Calculated properties

crystal & symmetry & system & method & elastic strain energy [meV atom⁻¹] & average in-plane stress (tensile positive) [GPa] \\
\hline
Mg2ZnO3 & Immm & +2% biaxial strain in the (010) plane & revPBE & 6.239 & 4.819 \\